Simulation summary

Within rev-vdW-DF2//r2SCAN+rVV10, EtOH adsorbed on hydroxylated α-Al2O3(0001), with 5.1 terminal OH and 5.1 bridging OH per nm² (coverage 0.73 per nm², intact) (remark: not checked against measurements; a bond of the surface opens) is found to have a binding energy to the surface (negative if bound) of -1.09 eV.
O₃ adsorbed on hydroxylated monoclinic ZrO₂(-111), with 2.3 terminal OH, 2.3 bridging OH and 2.3 H₂O per nm² (non-dissociative adsorption, θ = 0.75 nm⁻²) was studied in HSE06-D3//r2SCAN+rVV10 (remark: not checked against measurements), where its binding energy to the surface (negative if bound) equals -0.39 eV.
Within ωB97M-V//r2SCAN+rVV10, N₂H₄ on the (111) face of fluorinated bixbyite In₂O₃ with 3.4 bridging F/nm² (non-dissociative adsorption, θ = 0.56 nm⁻²) (remark: not checked against measurements) is found to have a binding energy to the surface (negative if bound) of -1.67 eV.
MeOH adsorbed on diamond(111), with one H on each top C atom (non-dissociative adsorption, θ = 1.14 nm⁻²) was studied in HSE06-D3//r2SCAN+rVV10 (remark: not checked against measurements), where its binding energy to the surface (negative if bound) equals -0.18 eV.